{"formula": "Fe4Co3Pt", "sg": "P4/mmm", "xc": "LAK", "near-Fermi-level density of states (DOS, window half-width ≈ 0.2 eV) [states/eV per atom]": 0.395, "spin polarization near the Fermi level [%]": -39.52, "max. atomic spin moment ms [μB]": 3.199}
{"formula": "δ-WN", "xc": "DFT-PBE", "near-Fermi-level density of states (DOS, window half-width ≈ 0.2 eV) [states/eV per atom]": 0.518, "mean Fermi velocity ⟨vF⟩ [10⁵ m/s]": 7.036, "direction-averaged Drude plasma frequency [eV]": 8.301, "in-plane Drude plasma frequency [eV]": 8.114, "Drude plasma energy ħω_p along the c axis [eV]": 8.663, "orientation-averaged ρλ product [10⁻¹⁶ Ω m²]": 5.270}
{"formula": "SrCaCu2Se4", "sg": "P4/mmm", "case": "-2.25% biaxial strain in the (100) plane", "xc": "revTPSS", "near-Fermi-level density of states (DOS, window half-width ≈ 0.2 eV) [states/eV per atom]": 0.310}
{"formula": "Ta2TiC3", "sg": "P-3m1", "case": "+3% uniaxial strain along [0001]", "xc": "DFT (LDA)", "near-Fermi-level density of states (DOS, window half-width ≈ 0.2 eV) [states/eV per atom]": 0.319}
{"formula": "RbNb2O5", "sg": "Cmmm", "case": "-2.25% biaxial strain in the (001) plane", "xc": "SCAN", "near-Fermi-level density of states (DOS, window half-width ≈ 0.2 eV) [states/eV per atom]": 0.186}
{"formula": "Co2NiFe", "sg": "I4/mmm", "xc": "DFT (LDA)", "near-Fermi-level density of states (DOS, window half-width ≈ 0.2 eV) [states/eV per atom]": 0.988, "mean Fermi velocity ⟨vF⟩ [10⁵ m/s]": 3.089, "spin polarization near the Fermi level [%]": -62.59, "max. atomic spin moment ms [μB]": 2.473}
{"formula": "HfTiVN3", "sg": "I4mm", "xc": "r2SCAN+rVV10", "near-Fermi-level density of states (DOS, window half-width ≈ 0.2 eV) [states/eV per atom]": 0.487}
{"formula": "ordered Hf0.5Zr0.5C", "sg": "R-3m", "case": "-3.6% uniaxial strain along [1-100]", "xc": "DFT-PBE", "near-Fermi-level density of states (DOS, window half-width ≈ 0.2 eV) [states/eV per atom]": 0.145, "energy difference ΔE with respect to the unstrained lattice [meV/atom]": 22.04, "uniaxial stress σ (positive in tension) [GPa]": -15.15}
{"formula": "Ag3Cu3Sn2", "sg": "Amm2", "xc": "DFT (LDA)", "near-Fermi-level density of states (DOS, window half-width ≈ 0.2 eV) [states/eV per atom]": 0.263}
{"formula": "Li2AuAgSn2", "sg": "P-6m2", "case": "+2% biaxial strain in the (0001) plane", "xc": "DFT (LDA)", "near-Fermi-level density of states (DOS, window half-width ≈ 0.2 eV) [states/eV per atom]": 0.271, "energy difference ΔE with respect to the unstrained lattice [meV/atom]": 7.891, "avg. in-plane stress (+ = tension) [GPa]": 3.121}
{"formula": "Zr2CoCu", "sg": "Pm", "case": "+1.5% uniaxial strain along [001], other dimensions held", "xc": "DFT-r2SCAN", "near-Fermi-level density of states (DOS, window half-width ≈ 0.2 eV) [states/eV per atom]": 0.785, "mean Fermi velocity ⟨vF⟩ [10⁵ m/s]": 2.479}
{"formula": "PbSi2", "sg": "C2/m", "xc": "vdW-DF-C09", "near-Fermi-level density of states (DOS, window half-width ≈ 0.2 eV) [states/eV per atom]": 0.097}
{"formula": "PtFe", "sg": "P4/mmm", "case": "on the lattice of NiFe", "xc": "DFT-PBE", "near-Fermi-level density of states (DOS, window half-width ≈ 0.2 eV) [states/eV per atom]": 0.676, "mean Fermi velocity ⟨vF⟩ [10⁵ m/s]": 4.864, "spin polarization near the Fermi level [%]": 5.85, "max. atomic spin moment ms [μB]": 2.675, "measured": "unstrained PtFe (CuAuI type, P4/mmm): ordered moment 2.8 μB (for Fe, 300 K, atomically ordered)"}
{"formula": "Ta2Mo3Co3", "sg": "Amm2", "case": "at 9 GPa", "xc": "optB88-vdW", "near-Fermi-level density of states (DOS, window half-width ≈ 0.2 eV) [states/eV per atom]": 1.206}
{"formula": "MoSb2", "sg": "Pnnm", "case": "+0.8% biaxial strain in the (001) plane", "xc": "DFT-PBE", "near-Fermi-level density of states (DOS, window half-width ≈ 0.2 eV) [states/eV per atom]": 1.019}
{"formula": "FeCoMnNi", "sg": "Pmmm", "xc": "DFT-PBE", "near-Fermi-level density of states (DOS, window half-width ≈ 0.2 eV) [states/eV per atom]": 1.336, "spin polarization near the Fermi level [%]": 37.80, "max. atomic spin moment ms [μB]": 1.619}
{"formula": "ZrTaNb2N4", "sg": "Pmm2", "case": "+1.2% biaxial strain in the (001) plane", "xc": "DFT-PBEsol", "near-Fermi-level density of states (DOS, window half-width ≈ 0.2 eV) [states/eV per atom]": 0.356, "energy difference ΔE with respect to the unstrained lattice [meV/atom]": 5.932, "avg. in-plane stress (+ = tension) [GPa]": 7.560}
{"formula": "NaSb", "sg": "P63/mmc", "case": "started as wurtzite", "xc": "DFT-PBE", "near-Fermi-level density of states (DOS, window half-width ≈ 0.2 eV) [states/eV per atom]": 0.752, "ΔE relative to P21/c [meV/atom]": 634.0}
{"formula": "TiNiSi2", "sg": "P4/mmm", "case": "+3% biaxial strain in the (001) plane, other dimensions held", "xc": "DFT-PBE", "near-Fermi-level density of states (DOS, window half-width ≈ 0.2 eV) [states/eV per atom]": 0.504, "energy difference ΔE with respect to the unstrained lattice [meV/atom]": 23.14, "avg. in-plane stress (+ = tension) [GPa]": 9.098}
{"formula": "Hf2P3I3", "sg": "Pm", "case": "+1.6% biaxial strain in the (001) plane", "xc": "DFT-PBE", "near-Fermi-level density of states (DOS, window half-width ≈ 0.2 eV) [states/eV per atom]": 0.180}
{"formula": "PdNiGe2", "sg": "Pmn2_1", "case": "+3% uniaxial strain along [001]", "xc": "DFT-PBE", "near-Fermi-level density of states (DOS, window half-width ≈ 0.2 eV) [states/eV per atom]": 0.290}
{"formula": "L12 LuAl3", "sg": "Pm-3m", "case": "on the lattice of LuGa3", "xc": "PBE+D4", "remark": "doubtful", "near-Fermi-level density of states (DOS, window half-width ≈ 0.2 eV) [states/eV per atom]": 0.353}
{"formula": "Cu2SnMoSe6", "sg": "R3", "case": "on the lattice of Cu2SnMoS6", "xc": "RPBE", "near-Fermi-level density of states (DOS, window half-width ≈ 0.2 eV) [states/eV per atom]": 0.406}
{"formula": "ordered InP0.2Sb0.8", "sg": "R3m", "xc": "PBE+D3(BJ)", "remark": "doubtful", "near-Fermi-level density of states (DOS, window half-width ≈ 0.2 eV) [states/eV per atom]": 0.047}